First-principles data

OsSe2 (Pnnm) by PBEsol -> calculated band gap 0.39 eV
K₂MgMnF₆ (C2/m, monoclinic) by PET-OMat-S (machine-learned potential) -> volume 14.5 Å³ per atom
AlGa₂As₂Sb (P1, triclinic) by PET-OMat-S+D3(BJ) (machine-learned potential) -> shear modulus (Hill average) 36.03 GPa, Young's modulus (Hill average) 90.50 GPa, highest zone-centre vibration of the computed cell 353.4 cm⁻¹, energy of mixing from Ga3As2Sb and Al3As2Sb in the Imm2 structure 3.158 meV/atom
RhCo₃Si₄ (R3, rhombohedral), substitutional gallium on the silicon site (next to 6 Co, 1 Rh and 6 Si), 1 in 16 by MACE-MPA-0 (machine-learned potential) -> substitution energy 0.53 eV